Q: What does hybrid DFT (HSE06) give for Bi2O3 (P42/mnm)?
A: The computed energy band gap is 1.76 eV.
When Bi2O3 (β) is measured, the band gap is 2.75 eV (powder, particles about 150 nm).

Task: estimate the DFT (r2SCAN) result for Ti3Ru3SiSb2 (P-62m).
Answer: computed energy band gap 0.00 eV

Task: estimate the DFT-PBEsol result for NaMnTiF6 (P312).
Answer: computed energy band gap 0.15 eV

Task: estimate the hybrid DFT (HSE06) result for PbPdF4 (I4/mcm).
Answer: computed energy band gap 2.99 eV

Q: What does GW (G0W0 from r2SCAN) give for α-TeO2 (start: r²SCAN)?
A: The computed energy band gap is 4.59 eV.
Experiment gives it an optical gap of 3.75 eV (α).

Task: estimate the DFT (r2SCAN) result for TiMn6Ge6 (Immm).
Answer: computed energy band gap 0.00 eV

Task: estimate the evGW0 result for K3P (P63/mmc).
Answer: computed energy band gap 1.25 eV

Q: What does r2SCAN+rVV10 give for LiAuI2 (C2/m)?
A: The computed energy band gap is 2.33 eV.